Calculations on Bi2S3 (C2/m, monoclinic) with rVV10 (remark: doubtful: it relaxed to a cell whose proportions differ from the given one's by over 8%; without LO-TO splitting) yield a highest Γ-point phonon frequency of 252 cm⁻¹.
Calculations on SrRhNi (Imma) with PBEsol (remark: without LO-TO splitting) yield a highest Γ-point phonon frequency of 214 cm⁻¹.
With r2SCAN, we obtain for C49 HfGe2 (biaxially strained by +0.75% in the (001) plane) (remark: without LO-TO splitting) a highest Γ-point phonon frequency of 236 cm⁻¹.
Calculations on Ga2O3 (Pbcn) (+2% uniaxial strain along [001]) with r2SCAN (remark: without LO-TO splitting) yield a highest Γ-point phonon frequency of 713 cm⁻¹. Experiment gives unstrained Ga2O3 (β, C2/m) a highest zone-centre phonon of 763 cm⁻¹ (298 K, Ag(10), highest Raman-active mode).
With PBEsol, we obtain for L10 VPt (+4.5% equibiaxial strain in (100), other strain components zero) (remark: without LO-TO splitting) a highest Γ-point phonon frequency of 160 cm⁻¹.
Calculations on MnPd7 (Fm-3m, cubic) (at the lattice parameters of MnFe7) with MACE-MPA-0 (machine-learned potential) (remark: without LO-TO splitting) yield a highest Γ-point phonon frequency of 439 cm⁻¹.
With SevenNet-l3i5 (machine-learned potential), we obtain for LiSr2NS (P4/mmm, tetragonal) (remark: without LO-TO splitting) a highest Γ-point phonon frequency of 561 cm⁻¹.
With PBEsol, we obtain for SnSi4GeC4 (Cm, monoclinic) (remark: without LO-TO splitting) a highest Γ-point phonon frequency of 828 cm⁻¹.
Calculations on Ba2In6BiSb (Amm2, orthorhombic) with PBEsol (remark: without LO-TO splitting) yield a highest Γ-point phonon frequency of 150 cm⁻¹.
With MACE-MPA-0 (machine-learned potential), we obtain for Sr2HfSe4 (I4/mmm) (remark: without LO-TO splitting) a highest Γ-point phonon frequency of 234 cm⁻¹.
Calculations on La2ZnAl3 (R-3m, rhombohedral) (at the lattice parameters of Sc2ZnAl3) with PET-MAD-S 1.6 (machine-learned potential) (remark: without LO-TO splitting) yield a highest Γ-point phonon frequency of 437 cm⁻¹.
Calculations on KLi2AsBr6 (R-3, rhombohedral) with PBEsol (remark: without LO-TO splitting) yield a highest Γ-point phonon frequency of 295 cm⁻¹.